First-principles data

crystal & space group & case & expt. & functional & remark & result \\
\hline
CoPtSi2 & P21 & (001) surface, 9.6 Å film & - & PBEsol & - & electronic density of states near the Fermi level (within about 0.2 eV) 0.591 states/eV per atom \\
RuGeS & Pmn21 & (100) surface, 4.5 Å film & - & PBE & - & surface energy per unit area 1.4 J/m² \\
RuNiSi2 & - & (110) film, about 8 Å thick, with Ir for the outermost Ru & - & r2SCAN+rVV10 & - & electronic density of states near the Fermi level (within about 0.2 eV) 0.457 states/eV per atom \\
cubic V6GeSi & Pm-3 & - & - & PBE & doubtful & electronic density of states near the Fermi level (within about 0.4 eV) 1.142 states/eV per atom \\
Tl3Th & - & (111) slab, about 11 Å thick, with Y for the outermost Th & - & PBEsol & doubtful & work function φ 4.0 eV \\
wurtzite CuH & - & - & formation enthalpy 5.1 kcal/mol (298 K) & PBE+D3 & doubtful: it includes the strain energy of another functional's geometry & formation energy per atom 0.1 eV/atom \\
ferroelectric orthorhombic HfO2(010) & - & 10.1 Å film & - & PBE & - & average distance from each atom to its closest neighbor 2.057 Å; geometric slab thickness excluding atomic radii 9.290 Å; smallest interatomic separation 1.965 Å \\
CrSe2 & P63/mmc & I substituting for Se, under +1% of biaxial strain in the (0001) plane, 25% I & - & LDA & - & total spin moment per cell 1.031 Bohr magnetons; largest local spin magnetic moment μ_spin 0.943 Bohr magnetons \\
B1 NaF(001) & - & 11.7 Å film & - & rSCAN & - & ionization potential (IP) 7.3 eV \\
Nb3Au & Pm-3n & - & - & PBEsol & - & formation energy per atom -0.1 eV/atom \\
AlB2-type YB2 & - & neutral O interstitial (O_i), 24-atom cell, Y-rich & - & MACE-MPA-0 (machine-learned potential) & - & ΔE_f -1.9 eV \\
trigonal Ge3N4 & P31c & neutral N vacancy (VN) (site 3 of 4), 28-atom cell & - & LDA & - & theoretical maximum bandgap in the neighbourhood of the Fermi energy 1.345 eV; theoretical ε(lowest unoccupied) − ε(highest occupied) 0.000 eV \\
monoclinic AlGaIn3As5 & Cm & neutral antisite In on the As sublattice (InAs) (next to 3 Al and 1 In), 30-atom cell, from the pure elements & - & LDA & doubtful: it includes the strain energy of another functional's geometry & ΔE_f 2.4 eV \\
CsGeBrCl2 & Cm & - & - & LDA & doubtful & formation energy per atom -1.6 eV/atom \\
2H delafossite InCuO2(11-20) & - & 6.7 Å film & - & r2SCAN+rVV10 & - & theoretical energy band gap 0.5 eV \\
Cu2O & Pn-3m & (111) surface, 9.8 Å film & - & SevenNet-l3i5 (machine-learned potential) & - & surface energy per unit area 0.8 J/m² \\
tetragonal AlGa2Sb3(100) & I-4m2 & 8.8 Å film & - & HSE06@PBE & - & theoretical energy band gap 1.2 eV \\
BaSi2 & P6/mmm & neutral Si interstitial, 36-atom cell & - & r2SCAN+D3(BJ) & - & electronic density of states near the Fermi level (within about 0.4 eV) 0.492 states/eV per atom \\
B2 AlRh & Pm-3m & - & - & WC & - & electronic density of states near the Fermi level (within about 0.4 eV) 0.302 states/eV per atom \\
triclinic Ga2InAs3 & P1 & neutral Ga vacancy (VGa) (site 3 of 4), 24-atom cell & - & PBE & - & theoretical ε(lowest unoccupied) − ε(highest occupied) 0.000 eV \\
Sn4SeS7 & - & 2D slab & - & HSE06 & doubtful: it includes the strain energy of another functional's geometry & E_mix (reference: SnS2 and SnSe2 sheets of the same type) 2.848 meV atom⁻¹ \\
trigonal ZrLi2F6(10-10) & - & 17.2 Å film & - & LDA & - & EA 2.3 eV \\
Mo2WS4Te2 & - & 2D slab & - & rSCAN & - & ionization potential (IP) 5.4 eV \\
CsCd4As3 & P4/mmm & Ba substituting for Cs, 1 in 4 & - & PBEsol+D3(BJ) & doubtful: it includes the strain energy of another functional's geometry & substitution energy -0.8 eV \\